First-principles data

Within r2SCAN meta-GGA, Y4Se5S in P-1 is found to have a mean distance from S to its 4 nearest neighbours of 2.795 Å.
In experiments on ZrO2 (phase not stated), the band gap is 5.8 eV (indirect). ZrO2 in Pca21 was studied in ωB97X, where its calculated band gap equals 10.74 eV.
Within r2SCAN meta-GGA, Sr2ZnCd3Ge2Si2 in C2 is found to have a volume of 22.3 Å³ per atom.
Within SCAN+rVV10, LiZrRuP in F-43m is found to have a volume of 14.0 Å³ per atom.
TaMo5 in Cmmm was studied in r2SCAN meta-GGA, where its volume equals 16.0 Å³ per atom.
Ti2AgCuAl2 in P-6m2 was studied in HSE06 hybrid DFT, where its formation energy equals -0.20 eV per atom.
Li2BeSi in F-43m was studied in DFT (PBEsol), where its bulk modulus equals 67 GPa.
Within DFT (PBEsol), BaMg2Sb2 in Fddd (remark: without LO-TO splitting) is found to have a highest zone-center phonon of 279 cm⁻¹.
Within BEEF-vdW, Ba3Sc2Cu2O5S2 in I4/mmm is found to have a volume of 17.2 Å³ per atom.
BaSi6N8O in Imm2 (-3.6% biaxial strain in the (001) plane) was studied in CHGNet 0.3.0 (machine-learned potential), where its energy relative to the unstrained cell equals 32.17 meV/atom and its mean in-plane stress, positive in tension equals -12.11 GPa.
Within HSE06 hybrid DFT, HgBe4Se4Te in Imm2 is found to have a lowest optical phonon at the zone centre (negative if imaginary) of 31.93 cm⁻¹.
Within HSE06 hybrid DFT, CoNi2Ge3 in P4/mmm (remark: without LO-TO splitting) is found to have a highest zone-center phonon of 216 cm⁻¹.